DFT results

With r²SCAN+rVV10, we obtain for a full inhibitor layer of butanoic acid (bound by nPrCOOH + NH2* → C4H7O2* + NH3) on a-Si3N4 slab terminated by NH2 (4.3 nm⁻²) and NH (4.3 nm⁻²) (1.16 nm² surface unit cell, packing density 4.3 molecules/nm²) (remark: one patch of a glass that a learned potential made; the slab has a lower form) a mean surface-adsorbate O-Si bond length of 1.67 angstrom, a mean Q_Bader of a molecule's largest adsorbed fragment of -0.86 e and a change in cell dipole moment relative to the uninhibited surface, positive with the positive end outward of -0.38 e Å.